Compound; Case; Functional; Remark; Result
non-crystalline In–Ga–Zn oxide with [In]:[Ga]:[Zn] = 5:1:6; "O atom (neighbours Zn at 1.94 Å (which has 3 O), Zn at 1.97 Å (4 O), Zn at 1.99 Å (3 O), Zn at 2.03 Å (4 O); 2.61 Å from the defect) at an O vacancy (charge 0; the missing O was bonded to 2 In and 2 Zn; nearest metals In at 1.7 Å, Zn at 1.7 Å, In at 2.4 Å, Zn at 2.7 Å and Zn at 3.1 Å)"; r2SCAN with half a core hole; "such values missed their lab check; a learned potential made the glass"; "shift of the onset of the O K-edge absorption (relative to the same atom without the defect) -0.44 eV; shift of the centroid of the O K-edge absorption (relative to the same atom without the defect) -0.24 eV"
non-crystalline In–Ga–Zn oxide with [In]:[Ga]:[Zn] = 1:3:2; "O atom (neighbours Ga at 1.93 Å (which has 3 O), Ga at 1.97 Å (4 O), Zn at 2.10 Å (5 O), In at 2.27 Å (5 O); 2.87 Å from the defect) at an O vacancy (charge 0; the missing O was bonded to 2 Ga and 1 Zn; nearest metals Ga at 1.5 Å, Ga at 1.5 Å, Zn at 2.0 Å, Ga at 2.9 Å and Zn at 3.5 Å)"; LAK with a full core hole on r2SCAN geometries; "such values missed their lab check; a learned potential made the glass"; "shift of the onset of the O K-edge absorption (relative to the same atom without the defect) -0.45 eV; shift of the centroid of the O K-edge absorption (relative to the same atom without the defect) -0.02 eV"
amorphous InGaZnO4 quenched at 270 K/ps; "O atom (of a hydroxyl; neighbours Zn at 1.97 Å (which has 4 O), Zn at 2.06 Å (4 O), Ga at 2.10 Å (5 O); H at 0.984 Å; 0.98 Å from the defect) at interstitial H (charge +1; as a hydroxyl; nearest metals Zn at 2.3 Å, Zn at 2.5 Å, Ga at 2.7 Å, Ga at 3.0 Å and In at 3.0 Å)"; r2SCAN with half a core hole; "such values missed their lab check; a learned potential made the glass"; "shift of the onset of the O K-edge absorption (relative to the same atom without the defect) 2.21 eV; shift of the centroid of the O K-edge absorption (relative to the same atom without the defect) 0.76 eV"
amorphous In-Zn oxide (In:Zn = 1:3); "O atom (neighbours Zn at 1.94 Å (which has 3 O), Zn at 2.01 Å (4 O), Zn at 2.02 Å (4 O), Zn at 2.15 Å (4 O); 1.52 Å from the defect) at an O vacancy (charge +2; the missing O was bonded to 4 Zn; nearest metals Zn at 1.8 Å, Zn at 1.9 Å, Zn at 2.0 Å, Zn at 2.1 Å and Zn at 3.0 Å)"; LAK with a full core hole on r2SCAN geometries; "such values missed their lab check; a learned potential made the glass"; "shift of the onset of the O K-edge absorption (relative to the same atom without the defect) -0.16 eV; shift of the centroid of the O K-edge absorption (relative to the same atom without the defect) -0.30 eV"
amorphous In-Ga oxide (In:Ga = 1:2); "O atom (neighbours Ga at 1.87 Å (which has 4 O), In at 2.11 Å (5 O), In at 2.19 Å (6 O); 2.53 Å from the defect) at an O vacancy (charge +2; the missing O was bonded to 3 Ga; nearest metals Ga at 1.9 Å, Ga at 2.2 Å, Ga at 2.6 Å, In at 2.8 Å and Ga at 3.1 Å)"; LAK with a full core hole on r2SCAN geometries; "such values missed their lab check; a learned potential made the glass; includes a lasting rearrangement of the glass"; "shift of the onset of the O K-edge absorption (relative to the same atom without the defect) -0.03 eV; shift of the centroid of the O K-edge absorption (relative to the same atom without the defect) -0.32 eV"
amorphous indium gallium oxide with an atomic In:Ga ratio of 2:1; "O atom (neighbours Ga at 1.80 Å (which has 4 O), Ga at 1.85 Å (4 O), In at 2.24 Å (6 O); 1.92 Å from the defect) at an O vacancy (charge +2; the missing O was bonded to 3 Ga; nearest metals Ga at 2.2 Å, Ga at 2.5 Å, Ga at 2.6 Å, Ga at 2.8 Å and Ga at 3.1 Å)"; r2SCAN with half a core hole; "such values missed their lab check; a learned potential made the glass; the structure isn't a minimum in HSE06"; "shift of the onset of the O K-edge absorption (relative to the same atom without the defect) 1.11 eV; shift of the centroid of the O K-edge absorption (relative to the same atom without the defect) 0.31 eV"
amorphous Ga-Zn oxide (Ga:Zn = 5:1); "O atom (neighbours Ga at 1.84 Å (which has 4 O), Ga at 1.87 Å (4 O), Ga at 1.97 Å (5 O); 3.14 Å from the defect) at an O vacancy (charge +2; the missing O was bonded to 3 Ga; nearest metals Ga at 1.5 Å, Ga at 2.0 Å, Ga at 2.8 Å, Ga at 3.0 Å and Ga at 3.4 Å)"; r2SCAN with half a core hole; "such values missed their lab check; a learned potential made the glass"; "shift of the onset of the O K-edge absorption (relative to the same atom without the defect) -0.42 eV; shift of the centroid of the O K-edge absorption (relative to the same atom without the defect) 0.29 eV"
amorphous In-Zn oxide (In:Zn = 2:1); "O atom (of a hydroxyl; neighbours In at 2.18 Å (which has 5 O), In at 2.30 Å (6 O), In at 2.63 Å (6 O); H at 0.978 Å; 0.98 Å from the defect) at interstitial H (charge +1; as a hydroxyl; nearest metals Zn at 2.7 Å, In at 2.7 Å, In at 2.9 Å, Zn at 3.0 Å and In at 3.2 Å)"; LAK with a full core hole on r2SCAN geometries; "such values missed their lab check; a learned potential made the glass"; "shift of the onset of the O K-edge absorption (relative to the same atom without the defect) 2.06 eV; shift of the centroid of the O K-edge absorption (relative to the same atom without the defect) 0.86 eV"
non-crystalline In–Ga–Zn oxide with [In]:[Ga]:[Zn] = 1:2:1; hydroxyl's O at interstitial H (charge +1); r2SCAN with a full core hole; "such values missed their lab check; a learned potential made the glass; some sites include a lasting rearrangement of the glass"; "shift of the onset of the O K-edge absorption (relative to the same atom without the defect, mean over the 3 sites where it's bonded to 2 In and 1 Zn) 1.95 eV; shift of the onset of the O K-edge absorption (relative to the same atom without the defect, mean over the 5 sites where it's bonded to 1 In and 1 Ga) 1.97 eV; shift of the onset of the O K-edge absorption (relative to the same atom without the defect, mean over the 3 sites where it's bonded to 1 In, 1 Ga and 1 Zn) 1.85 eV; shift of the centroid of the O K-edge absorption (relative to the same atom without the defect, mean over 32 sites) 0.89 eV; shift of the centroid of the O K-edge absorption (relative to the same atom without the defect, lowest of 32 sites) 0.42 eV; shift of the centroid of the O K-edge absorption (relative to the same atom without the defect, highest of 32 sites) 1.59 eV"
amorphous Ga-Zn oxide (Ga:Zn = 1:5); "O atom (neighbours Ga at 1.91 Å (which has 4 O), Zn at 1.92 Å (4 O), Zn at 1.97 Å (3 O), Zn at 2.06 Å (3 O); 2.77 Å from the defect) at an O vacancy (charge 0; the missing O was bonded to 4 Zn; nearest metals Zn at 1.6 Å, Zn at 1.7 Å, Zn at 1.7 Å, Zn at 1.9 Å and Zn at 3.7 Å)"; r2SCAN with half a core hole; "such values missed their lab check; a learned potential made the glass"; "shift of the onset of the O K-edge absorption (relative to the same atom without the defect) -0.92 eV; shift of the centroid of the O K-edge absorption (relative to the same atom without the defect) -0.15 eV"
amorphous In-Ga-Zn oxide (In:Ga:Zn = 1:4:1); "O atom (neighbours Ga at 1.84 Å (which has 4 O), Ga at 1.86 Å (4 O), Zn at 2.01 Å (4 O); 2.18 Å from the defect) at an O vacancy (charge +2; the missing O was bonded to 2 Ga and 1 Zn; nearest metals Ga at 2.0 Å, Ga at 2.3 Å, Ga at 2.6 Å, Zn at 2.7 Å and In at 3.4 Å)"; r2SCAN with half a core hole; "such values missed their lab check; a learned potential made the glass; includes a lasting rearrangement of the glass"; "shift of the onset of the O K-edge absorption (relative to the same atom without the defect) -0.62 eV; shift of the centroid of the O K-edge absorption (relative to the same atom without the defect) -0.28 eV"
non-crystalline In–Ga–Zn oxide with [In]:[Ga]:[Zn] = 2:3:1; "O atom (of a hydroxyl; neighbours Ga at 1.91 Å (which has 5 O), In at 2.37 Å (6 O); H at 0.974 Å; 0.97 Å from the defect) at interstitial H (charge +1; as a hydroxyl; nearest metals Ga at 2.3 Å, Ga at 2.6 Å, In at 2.6 Å, In at 3.0 Å and Ga at 3.0 Å)"; r2SCAN with half a core hole; "such values missed their lab check; a learned potential made the glass"; "shift of the onset of the O K-edge absorption (relative to the same atom without the defect) 1.73 eV; shift of the centroid of the O K-edge absorption (relative to the same atom without the defect) 1.18 eV"